{"formula": "MgAu(110) [Pm-3m] on top of KNdTe2(10-14) [R-3m]", "xc": "r2SCAN+rVV10", "remark": "this method failed a lab check: work of separation", "work per unit area to separate the interface into two free surfaces [J/m2]": 0.864}
{"formula": "barium magnesium tungstate (100) [Fm-3m]/silver gallium sulfide (101) [I-42d] heterointerface", "xc": "r2SCAN+rVV10 with HSE06 band edges", "valence band discontinuity ΔEv (positive if higher in Ba2MgWO6) [eV]": -0.856, "conduction band discontinuity ΔEc (positive if higher in Ba2MgWO6) [eV]": 1.16}
{"formula": "FeSi-type RuSi", "xc": "r²SCAN", "misfit strain for the best symmetry-preserving match to Si(111) [%]": 0.2, "minimum coincidence cell area A_min on Si(111) (misfit ≤ 2%) [Å²]": 38, "in-plane strain for the best simple symmetry-conserving match to the silicon (111) substrate [%]": 0.2, "strain ε at the optimal simple lattice match with Si(111) [%]": 0.2}
{"formula": "alumina(100) [C2/m] on top of barium molybdate (001) [I4_1/a]", "xc": "r2SCAN+rVV10", "work per unit area to separate the interface into two free surfaces [J/m2]": 0.860, "shortest interatomic distance across the interface [angstrom]": 2.02, "dipole potential step across the interface [eV]": 0.778}
{"formula": "interface between rhenium(0001) and Sr-terminated strontium hafnate (010)", "xc": "r2SCAN+rVV10 with HSE06 band edges", "n-type SBH [eV]": 2.32}
{"formula": "Nb4AlC3(0001) [P6_3/mmc]/aluminum fluoride (0001) [R-3c] stack", "xc": "r2SCAN+rVV10 with HSE06 band edges", "remark": "this method failed a lab check: a barrier's change between two metals on one substrate", "n-type SBH [eV]": 2.47, "p-type SBH [eV]": 8.27}
{"formula": "smithsonite (ZnCO3)", "xc": "r2SCAN+rVV10", "magnetic moment per atom [Bohr magnetons per atom]": 0.00}
{"formula": "boron nitride/mercuric iodide van der Waals heterostructure", "xc": "r2SCAN+rVV10 with HSE06 band edges", "remark": "this method failed a lab check: barrier for holes", "valence band discontinuity ΔEv (positive if higher in HgI2) [eV]": 0.217}
{"formula": "palladium(111) [Fm-3m] on top of Sr2SnS4(010) [Ama2]", "xc": "r2SCAN+rVV10", "remark": "this method failed a lab check: work of separation", "work per unit area to separate the interface into two free surfaces [J/m2]": 1.39}
{"formula": "Sr3P4(110) [Fdd2]/gallium arsenide (100) [F-43m] heterointerface", "xc": "r2SCAN+rVV10 with HSE06 band edges", "valence band discontinuity ΔEv (positive if higher in Sr3P4) [eV]": -0.308, "conduction band discontinuity ΔEc (positive if higher in Sr3P4) [eV]": -0.113}
{"formula": "single-layer platinum diselenide on a cobalt disilicide (111) electrode", "xc": "r2SCAN+rVV10 with HSE06 band edges", "remark": "this method failed a lab check: a barrier's change between two contacts, against spectra", "n-type SBH [eV]": 0.844, "p-type SBH [eV]": 0.897}
{"formula": "MoSc5N6", "sg": "No. 12", "xc": "r²SCAN", "magnetic moment per atom [Bohr magnetons per atom]": 0.00}
{"formula": "terbium arsenide (100) [Fm-3m] on top of sodium yttrium sulfide (10-14) [R-3m]", "xc": "r2SCAN+rVV10", "remark": "this method failed a lab check: work of separation", "work per unit area to separate the interface into two free surfaces [J/m2]": 1.41}
{"formula": "interface between tin(100) and N-terminated ditantalum nitride (−12−11)", "xc": "r2SCAN+rVV10", "reversible work per unit area to separate the interface into two free surfaces [J/m2]": 1.83, "contact angle [deg]": 0, "interface distance d_int [angstrom]": 1.80}
{"formula": "Ge3Te2Se", "sg": "No. 164", "xc": "HSE", "computed smallest direct gap [eV]": 0.42, "computed energy gap including spin-orbit interaction [eV]": 0.27}
{"formula": "magnesium(0001) [P6_3/mmc] on top of TaRu(110) [P4/mmm]", "xc": "r2SCAN+rVV10", "work per unit area to separate the interface into two free surfaces [J/m2]": 2.73, "shortest interatomic distance across the interface [angstrom]": 2.61, "contact potential difference [eV]": -0.896}